DFT results

rearranged form of α-cristobalite SiO2(101) with NH2, recoil ejection of Si(NH2) from the surface, kick along the outward normal to the group Si(NH2) as a whole, which has 3 Si-O bonds to the surface and whose Si lies 2.35 Å below the highest atom, 1.63 nm² cell at 0 K, one trajectory after a recoil of 25.7 eV by r2SCAN molecular dynamics → rise of the Si(NH2) (at 5.1 fs) 0.530 Å, rise of the Si(NH2) (at 10.35 fs) 1.02 Å, rise of the Si(NH2) (at 16.9 fs) 1.53 Å, rise of the Si(NH2) (at 24.75 fs) 2.04 Å, rise of the Si(NH2) (at 33.48 fs) 2.53 Å, rise of the Si(NH2) (at 43.61 fs) 3.04 Å